Calculated properties

DFT-HSE06 predicts that near-interfacial nitrogen vacancy in the Si₃N₄/Si(111) system (3-coordinated site (all Si) in amorphous Si₃N₄, 1.2 Å away from interface 2) (remark: one site in one model; this method missed its lab check) has a transition level above valence band of Si (+1/0) of 0.51 eV, a transition level below conduction band of Si (+1/0) of 0.62 eV, a transition level above valence band of amorphous Si3N4 (+1/0) of 1.83 eV, a transition level below conduction band of amorphous Si3N4 (+1/0) of 2.62 eV, a transition level above valence band of Si (0/-1) of 1.01 eV and a transition level below conduction band of Si (0/-1) of 0.12 eV.

DFT-r2SCAN predicts that a regular Si-Si bond with added 2 H near the interface of SiO2 on Si(001) (z = 0.2 Å into amorphous SiO₂, with z = 0 at interface 2) (remark: one site in one model; one charge is only metastable; the passivant doesn't stay bonded at the defect; the same calculation in HSE06 missed its lab check) has a transition level above valence band of Si (+2/0) of -0.90 eV.

DFT-r2SCAN predicts that near-interfacial nitrogen vacancy in the Si₄O₅N₂/Si(001) system (3-coordinated site (all Si) in amorphous Si₄O₅N₂, 1.7 Å away from interface 1) (remark: one site in one model; a metastable level in HSE06; a lower state of another sort isn't counted; not converged with the cell's size; the same calculation in HSE06 missed its lab check) has a transition level above valence band of Si (0/-1) of 0.04 eV.

HISS predicts that interstitial H near the interfaces of the HfO₂/SiO₂ stack on Si(110) (0.1 Å into the amorphous SiO2 from interface 3, the second interface of SiO2 with HfO2, bonded to 1 O at charge +1, bonded to 2 Hf at charge -1) (remark: one site in one model; a metastable level in HSE06; the same calculation in HSE06 missed its lab check) has a transition level above valence band of Si (0/-1) of 0.03 eV.

DFT-HSE06 gives an O vacancy near the interface of HfO2 on Si(001) (6.6 Å into the amorphous HfO2 from interface 2, the lower (001) face of Si against HfO2, at a site bonded to 3 Hf) (remark: one site in one model; one charge is only metastable; a lower structure may be missing; this method missed its lab check) a transition level above valence band of Si (+2/+1) of 1.40 eV, a transition level below conduction band of Si (+2/+1) of -0.28 eV, a transition level above valence band of amorphous HfO2 (+2/+1) of 4.05 eV, a transition level below conduction band of amorphous HfO2 (+2/+1) of 1.51 eV, a transition level above valence band of Si (+2/0) of 1.26 eV and a transition level below conduction band of Si (+2/0) of -0.13 eV.

TASK predicts that an O vacancy near the interface of Hf0.5Zr0.5O2/SiO2 on Si(001) (0.1 Å into the amorphous Hf0.5Zr0.5O2 from interface 3, the second interface of SiO2 with Hf0.5Zr0.5O2, at a site bonded to 1 Si + 1 Zr) (remark: one site in one model; a metastable level in HSE06; a lower structure may be missing; the same calculation in HSE06 missed its lab check) has a transition level above valence band of Si (+2/+1) of 0.58 eV.

DFT-HSE06 gives an N vacancy near the interface of Si2N2O on Si(001) (0.7 Å into the amorphous Si2N2O from interface 2, at a site bonded to 3 Si) (remark: one site in one model; one charge is only metastable; the defect moves or rebonds away from this site; this method missed its lab check) a transition level above valence band of Si (+1/0) of 1.31 eV, a transition level below conduction band of Si (+1/0) of -0.19 eV, a transition level above valence band of amorphous Si2N2O (+1/0) of 3.07 eV, a transition level below conduction band of amorphous Si2N2O (+1/0) of 1.94 eV, a transition level above valence band of Si (+1/-1) of 1.16 eV and a transition level below conduction band of Si (+1/-1) of -0.03 eV.

DFT-r2SCAN predicts that a Si dangling bond (backed by three Si) near the interface of ZrO2/SiO2 on Si(001) (0.6 Å into the Si from interface 1, the upper (001) face of Si against SiO2) (remark: one site in one model; one charge is only metastable; the same calculation in HSE06 failed its lab check) has a transition level above valence band of Si (+1/0) of -0.15 eV.

DFT-HSE06 gives an O vacancy with added F near the Al₂O₃/Si(001) interface (0.2 Å into the amorphous Al2O3 from interface 1, the upper (001) face of Si against Al2O3) (remark: one site in one model; this method missed its lab check) a transition level above valence band of Si (+1/-1) of 0.73 eV.

DFT-HSE06 gives H interstitial near the interface of coherent Si₀.₇₅Ge₀.₂₅ on Si(001) (site 4.1 Å into the Si₀.₇₅Ge₀.₂₅ layer from interface 1, +1 charge state bonded to 1 Ge + 1 Si, -1 charge state bonded to 1 Si) (remark: one site in one model; a metastable level; this method missed its lab check) a transition level above valence band of Si (0/-1) of 0.52 eV and a transition level below conduction band of Si (0/-1) of 0.61 eV.